With BLYP, we obtain for AgCaSe<sub>2</sub> (space group P4/mmm, #123) (remark: doubtful: it includes the strain energy of another functional's geometry) a formation energy of -1.03 eV per atom.
With DFT-PBEsol, we obtain for Ga<sub>2</sub>TeS (space group P4/mmm, #123) a volume of 21.2 Å³ per atom.
Calculations on InCo<sub>6</sub>Ni (space group P4/mmm, #123) with MACE-MPA-0 (machine-learned potential) yield a formation energy of 0.12 eV per atom.
With DFT (r2SCAN), we obtain for NiPt<sub>3</sub>Mo (space group C2/c, #15) a formation energy of -0.24 eV per atom.
Calculations on Ga<sub>2</sub>Mn<sub>2</sub>Y<sub>2</sub>B (space group C2/m, #12) ((100) in-plane biaxial strain of -1%) with DFT (r2SCAN) yield a volume of 16.4 Å³ per atom.
Calculations on Hg<sub>5</sub>Se<sub>3</sub>Te<sub>2</sub> (space group Imm2, #44) (at p = 4 GPa) with BEEF-vdW yield a volume of 31.0 Å³ per atom.
With DFT (r2SCAN), we obtain for Ti<sub>2</sub>ZrCr<sub>2</sub>CO<sub>4</sub> (space group Imm2, #44) (remark: doubtful) a net magnetic moment of 0.63 μB per atom.
With PET-OMat-S (machine-learned potential), we obtain for Cu<sub>2</sub>MgGeTe<sub>4</sub> (space group Fmm2, #42) a volume of 29.2 Å³ per atom.
With DFT (LDA), we obtain for NbTaO<sub>5</sub> (space group Pm, #6) ((001) in-plane biaxial strain of +1.6%) (remark: doubtful) a mean electron effective mass of 0.40 electron masses.
With DFT (r2SCAN), we obtain for MnTl<sub>2</sub>FCl<sub>3</sub> (space group Immm, #71) (remark: not the ground state) a net magnetic moment of 0.71 μB per atom.
With DFT (r2SCAN), we obtain for TaMnIr2 (space group Pmmm) (at 2 GPa) (remark: not the ground state) a net magnetic moment of 0.11 μB per atom.
Calculations on SrSiF (space group R-3m, #166) with DFT (LDA) yield a bulk modulus of 74 GPa.